With PBE0-D3(BJ)/SMD//B3LYP-D4, we obtain for the H3PO4-aided aqueous reaction of water with the SiBN model cluster B(OH)2-NHSiH3 that breaks the B–N bond (3 further explicit waters, etchant at 1 mol/L, associative path) (remark: this method missed its lab check; the change with temperature is unreliable) a log10 of the Eyring rate constant per bond (s⁻¹) at 80 °C and 1 M etchant of 2.4 and a log10 of the Eyring rate constant per bond (s⁻¹) at 160 °C and 1 M etchant of 2.6.

With LC-ωPBE-D3(BJ)/SMD//B3LYP-D4, we obtain for the aqueous cleavage of the Si-N bond of SiF2-NH in the ring SiF2NH(SiH2NH)2 (a cluster model of silicon nitride) by F⁻ (3 further explicit waters, etchant at 1 mol/L, associative path) (remark: this method missed its lab check; the change with temperature is unreliable; ωB97M-V's Si-N barriers are far below those from measured etch rates) a log10 of the Eyring rate constant per bond (s⁻¹) at 80 °C and 1 M etchant of -0.3.

Calculations on the reaction of the HF2⁻ anion with Si(OSiH3)2(OH)–OSiH3 (model compound for SiO2) that cleaves the Si–O linkage in water (3 further explicit waters, etchant at 1 mol/L, associative path) with ωB97M-V/C-PCM//B3LYP-D4 (remark: this method missed its lab check; the change with temperature is unreliable) yield a log10 of the Eyring rate constant per bond (s⁻¹) at 80 °C and 1 M etchant of 4.0.

Calculations on the rupture of the Si–N linkage upon OH⁻ attack on Si(OH)3–NH2 (a molecular model of silicon nitride) in aqueous media (no further explicit waters, etchant at 1 mol/L, associative path) with PBE0-D3(BJ)/SMD//B3LYP-D4 (remark: this method missed its lab check; the change with temperature is unreliable; with so few waters the separated reactants lie too high, so the etchant seems too reactive; ωB97M-V's Si-N barriers are far below those from measured etch rates) yield a log10 of the Eyring rate constant per bond (s⁻¹) at 80 °C and 1 M etchant of -0.5.

With ωB97M-V/C-PCM//B3LYP-D4, we obtain for the aqueous oxidation of the Si-Ge bond of Si(GeH3)2(OH)-GeH3 (a cluster model of SiGe) by H2O2 (3 further explicit waters, etchant at 1 mol/L, multistep oxidation) (remark: this method missed its lab check; the change with temperature is unreliable; ωB97M-V's barriers for Ge and SiGe are far above those from measured etch rates) a log10 of the Eyring rate constant per bond (s⁻¹) at 80 °C and 1 M etchant of -2.0.

With r²SCAN-D4/SMD//B3LYP-D4, we obtain for Si–Si bond cleavage in the silicon cluster model Si(SiH3)(OH)2-SiH3 by OH⁻ in the presence of N(CH3)4⁺ in aqueous solution (3 further explicit waters, etchant at 1 mol/L, its parts already together, associative path) (remark: this method missed its lab check; the change with temperature is unreliable) a log10 k (Eyring, per bond, k in s⁻¹, 80 °C, 1 M preassociated etchant) of 4.0.

Calculations on Si–O bond cleavage by H2O in the PSG cluster model Si(OH)3-OPO(OH)2 in aqueous solution (3 further explicit waters, in pure water, associative path) with ωB97M-V/C-PCM//B3LYP-D4 (remark: this method missed its lab check; the change with temperature is unreliable) yield a base-10 logarithm of the per-bond Eyring rate (s⁻¹) in neat water at 80 °C of 5.2 and a base-10 logarithm of the per-bond Eyring rate (s⁻¹) in neat water at 160 °C of 5.7.

Calculations on Si–H bond cleavage in SiF3-H by HF in aqueous solution (3 further explicit waters, etchant at 1 mol/L, associative path) with ωB97M-V/C-PCM//B3LYP-D4 (remark: this method missed its lab check; the change with temperature is unreliable) yield a log10 of the Eyring rate constant per bond (s⁻¹) at 80 °C and 1 M etchant of 2.4.

Calculations on the aqueous cleavage of the Si-N bond of Si(OSi(OH)3)(OH)2-NHSiH3 (a cluster model of nitride with silica on it) by water (helped by H3PO4) (3 further explicit waters, etchant at 1 mol/L, associative path) with PBE0-D3(BJ)/SMD//B3LYP-D4 (remark: this method missed its lab check; the change with temperature is unreliable; ωB97M-V's Si-N barriers are far below those from measured etch rates) yield a log10 of the Eyring rate constant per bond (s⁻¹) at 80 °C and 1 M etchant of 5.6 and a log10 of the Eyring rate constant per bond (s⁻¹) at 160 °C and 1 M etchant of 4.7.

With DLPNO-CCSD(T)/CBS//B3LYP-D4 plus ωB97M-V/SMD solvation, we obtain for the Ge–H cleavage reaction of GeH3-H with OH⁻ in water (3 further explicit waters, etchant at 1 mol/L, associative path) (remark: this method missed its lab check; the change with temperature is unreliable; rough, as its top isn't a saddle; ωB97M-V's barriers for Ge and SiGe are far above those from measured etch rates) a log10 of the Eyring rate constant per bond (s⁻¹) at 80 °C and 1 M etchant of -7.4.

Calculations on Al–O bond cleavage by Cl⁻ in the aluminum silicate cluster model Al(OH)2(H2O)-OSi(OH)3 in aqueous solution (3 further explicit waters, etchant at 1 mol/L, a path on which the metal first binds the new group) with PBE0-D3(BJ)/SMD//B3LYP-D4 (remark: this method missed its lab check; the change with temperature is unreliable; the metal has fewer neighbors than in many solids, so may react far more easily than its film; the metal may hold too few waters; ωB97M-V's barriers on metals are below measured ones; forms with a further bridge, which can be much lower, were left out) yield a log10 of the Eyring rate constant per bond (s⁻¹) at 80 °C and 1 M etchant of 3.7.

Calculations on the aqueous oxidation of the Si-H bond of Si(OSiH3)3-H (a cluster model of silicon's native oxide) by H2O2 (3 further explicit waters, etchant at 1 mol/L, multistep oxidation) with r²SCAN-D4/SMD//B3LYP-D4 (remark: this method missed its lab check; the change with temperature is unreliable) yield a log10 of the Eyring rate constant per bond (s⁻¹) at 80 °C and 1 M etchant of 0.8.

Calculations on HF-mediated Si–N bond cleavage in the Si(NHSiH3)(OH)2-NHSiH3 cluster model of SiN_x in water (3 further explicit waters, etchant at 1 mol/L, associative path) with ωB97M-V/C-PCM//B3LYP-D4 (remark: this method missed its lab check; the change with temperature is unreliable; another path, with a much lower barrier, may be taken instead; ωB97M-V's Si-N barriers are far below those from measured etch rates) yield a log10 of the Eyring rate constant per bond (s⁻¹) at 80 °C and 1 M etchant of 2.9.

Calculations on the aqueous cleavage of the Zn-O bond of Zn(OH)(H2O)2-OZn(OH)(H2O)2 (a cluster model of an oxide of In, Ga, Zn or Sn, such as IGZO or ITO) by NH2OH (by its O) (3 further explicit waters, etchant at 1 mol/L, a path on which the metal first binds the new group) with LC-ωPBE-D3(BJ)/SMD//B3LYP-D4 (remark: this method missed its lab check; the change with temperature is unreliable; the metal has fewer neighbors than in many solids, so may react far more easily than its film; the metal may hold too few waters; ωB97M-V's barriers on metals are below measured ones; forms with a further bridge, which can be much lower, were left out) yield a log10 of the Eyring rate constant per bond (s⁻¹) at 80 °C and 1 M etchant of 5.7.

Calculations on the silicon nitride wet-etch step in which aqueous H3O⁺ breaks the Si-N bond of the model cluster Si(NH2)2F-NHSiH3 by acid hydrolysis (3 further explicit waters, etchant at 1 mol/L, associative path) with DLPNO-CCSD(T)/CBS//B3LYP-D4 plus ωB97M-V/SMD solvation (remark: this method missed its lab check; the change with temperature is unreliable; probably overstates the barrier, as another protonated group would leave first; ωB97M-V's Si-N barriers are far below those from measured etch rates) yield a log10 of the Eyring rate constant per bond (s⁻¹) at 80 °C and 1 M etchant of 6.1 and a log10 of the Eyring rate constant per bond (s⁻¹) at 160 °C and 1 M etchant of 7.0.

With LC-ωPBE-D3(BJ)/SMD//B3LYP-D4, we obtain for the aqueous cleavage of the Hf-N bond of Hf(OH)3-NH2 (a cluster model of the oxidised surface of a nitride of Hf) by HF (3 further explicit waters, etchant at 1 mol/L, a path on which the metal first binds the new group) (remark: this method missed its lab check; the change with temperature is unreliable; the metal has fewer neighbors than in many solids, so may react far more easily than its film; the metal may hold too few waters; ωB97M-V's barriers on metals are below measured ones) a log10 of the Eyring rate constant per bond (s⁻¹) at 80 °C and 1 M etchant of 3.8.